Simulation summary

At the HSE06 level, Si on the N site (SiN) in 2H-aluminium nitride (charge +1, spin 1, about Cs symmetry, nucleus: Si with 4 Al at 2.26 to 2.41 Å, part of the defect and with the most spin) shows a Voronoi atomic spin population ρ of 0.958 electrons, a local s-channel spin population (PAW-sphere projection) of 0.012 electrons, a site-projected net spin of p character (PAW sphere) of 0.446 electrons and a d contribution to the site's PAW-sphere spin magnetisation of 0.008 electrons.